At the r²SCAN level, the 99Ru Mössbauer effect in Ta2Ru5Ge (space group Pbam) shows a mean IS (vs. metallic Ru) of -0.17 mm/s.